Formula, Space group, Case, Theory, Remark, Result
Co2NiAl, P4/mmm, -, rev-vdW-DF2, -, net moment 0.7 μB per atom
Ni₅Cu₇, #156, "(0001) biaxial strain, ε = -2.4%", PBEsol, -, net moment 0.1 μB per atom
ordered AlTe₀.₅Se₀.₅, #187, -, MACE-MPA-0+D3(BJ) (machine-learned potential), -, elastic constant C44 10.54 GPa; Poisson's ratio (Hill average) 0.268
GaAl₂As₃, #156, -, HSE06@PBE, -, computed band gap 1.9 eV
Nb₅MoPt₄, #123, -, LDA, doubtful: it includes the strain energy of another functional's geometry, energy of formation -0.3 eV per atom
Ag₂PdSn, #11, under +3% shear between [010] and [100], r2SCAN, -, density of states within about 0.2 eV of the Fermi level 0.333 states/eV per atom; energy relative to the unstrained cell 0.476 meV/atom; shear stress 0.309 GPa
Cu2GeS3, Cm, Imm2 order, PET-OMat-S (machine-learned potential), -, energy relative to the Cc order -1.376 meV/atom
CoPt₆Ni, #123, -, PET-OMat-S (machine-learned potential), -, volume 15 Å³ per atom